{"compound": "YAH (YAlO3)", "method": "LAK", "calculated band gap [eV]": 4.65}
{"compound": "Nb3Ti2N5", "space_group": "I4/mmm", "method": "PET-OMat-S (machine-learned potential)", "lowest optical phonon at the zone centre (negative if imaginary) [cm⁻¹]": 77.71}
{"compound": "GaAl2As3", "space_group": "P3m1", "system": "+1.6% uniaxial strain parallel to [1-100]", "method": "LDA", "hole mass (harmonic mean over directions) [m_e]": 0.175, "energy relative to the unstrained cell [meV/atom]": 1.985, "uniaxial stress, positive in tension [GPa]": 1.791}
{"compound": "L12 MnPt3", "space_group": "Pm-3m", "method": "MACE-MPA-0 (machine-learned potential)", "bulk modulus [GPa]": 241}
{"compound": "SiS2", "system": "two-dimensional crystal, keeping the GeS2 lattice", "method": "PBEsol", "ionization energy [eV]": 5.83}
{"compound": "Sn3Si7", "space_group": "I-4m2", "system": "+1.5% uniaxial strain parallel to [001]", "method": "PET-OMAD-S (machine-learned potential)", "energy relative to the unstrained cell [meV/atom]": 0.970, "uniaxial stress, positive in tension [GPa]": 0.924}
{"compound": "Tl2ClBr", "space_group": "R-3m", "method": "PET-OMat-S (machine-learned potential)", "energy of formation [eV/atom]": -1.09}
{"compound": "MoOs2Al", "space_group": "Fm-3m", "method": "r²SCAN+rVV10", "energy of formation [eV/atom]": -0.17}
{"compound": "La2PdCoSi4", "space_group": "Amm2", "system": "at 16 GPa", "method": "MACE-MPA-0 (machine-learned potential)", "volume [Å³/atom]": 16.7}
{"compound": "InAlN2", "space_group": "P3m1", "system": "+0.75% uniaxial strain parallel to [1-100]", "method": "GW (G0W0@PBE)", "calculated smallest direct gap [eV]": 1.797, "experimental value": "Al0.5In0.5N (alloy, wurtzite, P63mc): optical gap 2.56 eV (film, sputtered on sapphire, degenerate n-type 10^20-10^21 cm-3, Burstein-Moss shifted)"}
{"compound": "InAuSb2", "space_group": "P-4m2", "method": "PBEsol", "energy of formation [eV/atom]": 0.08}
{"compound": "β-SiC", "system": "+3% (001) biaxial strain", "method": "SCAN", "energy relative to the unstrained cell [meV/atom]": 24.82, "mean in-plane stress, positive in tension [GPa]": 12.48}
{"compound": "Ti4NbN5", "space_group": "R-3m", "system": "-0.8% uniaxial strain along [0001]", "method": "PBEsol", "mean transverse strain [%]": 0.257}
{"compound": "MgI2", "space_group": "R-3m", "method": "revPBE+D3", "elastic constant C33 [GPa]": 33.58, "elastic constant C44 [GPa]": 8.55, "Poisson's ratio (Hill average)": 0.251}
{"compound": "TiSiC2", "space_group": "P63mc", "system": "+3% (0001) biaxial strain", "method": "PET-MAD-S 1.6 (machine-learned potential)", "energy relative to the unstrained cell [meV/atom]": 24.27, "mean in-plane stress, positive in tension [GPa]": 10.50}
{"compound": "Hf2MoTiS8", "system": "two-dimensional crystal", "method": "PBE", "density of states within about 0.2 eV of the Fermi level [states/eV per atom]": 0.496, "spin polarisation near the Fermi level [%]": 6.89, "largest spin moment on one atom [μB]": 0.222}